Within r²SCAN, FeI₂O₆ [#4] is found to have a magnetic moment of 0.00 μB/atom.
VReSe₄ [#187] (same cell size and shape as MoReSe₄) was studied in rev-vdW-DF2, where its magnetic moment equals 0.05 μB/atom.
MoReSe₄ [#187] was studied in MS2, where its magnetic moment equals 0.00 μB/atom.
Within AM05, Bi₂RuFeO₆ [#146] (+3% equibiaxial strain in (0001)) is found to have a magnetic moment of 0.38 μB/atom.
Experimentally, CrCo2Al (Fm-3m) has a saturation moment per atom of 0.388 μB (at 4.2 or 5 K). Within PBEsol, L21 CrCo₂Al is found to have a magnetic moment of 0.75 μB/atom.
CrMn₃Te₄ [#12] was studied in LDA, where its magnetic moment equals 0.04 μB/atom.
dimanganese arsenide [#129] (FM) was studied in PBEsol, where its magnetic moment equals 1.62 μB/atom.
When Ni3Fe (Cu3Au type, Pm-3m) is measured, the saturation moment per atom is 1.2 μB (ordered, approximate). Ni₃Fe [#59] was studied in PBEsol, where its magnetic moment equals 1.12 μB/atom.